Task: estimate the r2SCAN+rVV10 result for the reaction Ti-O + NH3 → Ti-NH2 + H-O of one molecule with one Ti-O bond in TiSi2O6 with an amorphous structure (at one 1.79 Å bond picked as typical, with the attacked Ti bonded to 5 O, and the leaving O to 2 Ti at an angle of 120° to the bond) (remark: a learned potential made the glass; the attacked bond doesn't fully break; a higher saddle may lie on the way).
Answer: ZPE correction to the TS energy (relative to the gas-phase molecule and the empty glass) 0.01 eV